Computed values

Compound, Symmetry, Theory, Absorption threshold for vertical transitions at α = 1 μm⁻¹ [eV], Theoretical energy difference ΔE (absorption onset minus band gap) [eV], Absorption threshold for vertical transitions at α = 10 μm⁻¹ [eV], Absorption coefficient at 589 nm from direct transitions [per μm], Theoretical maximum power conversion efficiency of a 0.5 μm thick solar cell from direct absorption [%]
Na4Ce3PuS8 (sodium cerium plutonium sulfide), R-3m, r²SCAN shifted to the HSE06 gap, 2.78, 0.00, 4.84, 0.00, 4.5
Rb2VCl4 (rubidium vanadium chloride), I4/mmm, r²SCAN+U+rVV10 shifted to the HSE06 gap, 5.46, 1.43, 5.54, 0.00, 0.0